Computed values

- Sb2Se2Te, 2D form: DFT (PBE) (remark: doubtful) ionization energy 5.43 eV
- BiAs3Se2Te4, sheet: hybrid DFT (HSE06) ionization energy 5.34 eV
- ordered WS1.5Se0.5, 2D form, in-plane εxx = εyy = +1%: MS2 (remark: doubtful) ionization energy 5.87 eV
- GaSe, 2D form: hybrid DFT (HSE06) ionization energy 6.38 eV
- ordered InTe0.5Se0.5, 2D form: hybrid DFT (HSE06) (remark: doubtful) ionization energy 5.78 eV
- ordered WSe1.5Te0.5, 2D form, in-plane εxx = εyy = +0.8%: DFT (LDA) (remark: doubtful) ionization energy 4.88 eV
- BP, 2D form: hybrid DFT (HSE06) ionization energy 5.44 eV
- SrPbPI, sheet: PBEsol+D3 (remark: doubtful) ionization energy 6.01 eV
- In5GaTe6, sheet: DFT (LDA) ionization energy 5.61 eV
- WMoO6, sheet: DFT (PBEsol) (remark: doubtful) ionization energy 8.82 eV
- GeBi2Te4, 2D form, +2% uniaxial strain along the shortest lattice vector, other dimensions fixed: DFT (r2SCAN) (remark: doubtful) ionization energy 4.79 eV
- Bi2SeS2, sheet: hybrid DFT (HSE06) ionization energy 5.54 eV